1. Zr(NEtMe)4 adsorbed on fluorinated bixbyite Y2O3(111), with 3.1 bridging F per nm², associative (non-dissociative) adsorption at 0.52 nm⁻²: r2SCAN+rVV10 energy cost of deforming the surface to its adsorbed geometry 0.59 eV, deformation energy of the adsorbate 1.78 eV, interaction energy of adsorbate and substrate frozen in their adsorbed geometries -4.80 eV, nonlocal vdW term of the adsorption energy -1.09 eV
2. C2H6 on clean GaAs(110), associative (non-dissociative) adsorption at 0.74 nm⁻²: r2SCAN+rVV10 energy cost of deforming the surface to its adsorbed geometry 0.00 eV, deformation energy of the adsorbate 0.01 eV, interaction energy of adsorbate and substrate frozen in their adsorbed geometries -0.29 eV, nonlocal vdW term of the adsorption energy -0.16 eV
3. SF6 on amorphous HfO2 with fluorine at 6.7 per nm², associative (non-dissociative) adsorption at 0.84 nm⁻²: r2SCAN+rVV10 (remark: one small patch, and a learned potential made the glass; the surface is metastable, as it has a lower form) energy cost of deforming the surface to its adsorbed geometry 0.02 eV, deformation energy of the adsorbate 0.03 eV, interaction energy of adsorbate and substrate frozen in their adsorbed geometries -0.59 eV, nonlocal vdW term of the adsorption energy -0.35 eV
4. Sn(NMe2)4 adsorbed on bare β-Si3N4(0001), associative (non-dissociative) adsorption at 0.67 nm⁻²: r2SCAN+rVV10 (remark: the surface is metastable, as it has a lower form) energy cost of deforming the surface to its adsorbed geometry 1.91 eV, deformation energy of the adsorbate 3.10 eV, interaction energy of adsorbate and substrate frozen in their adsorbed geometries -10.89 eV, nonlocal vdW term of the adsorption energy -1.04 eV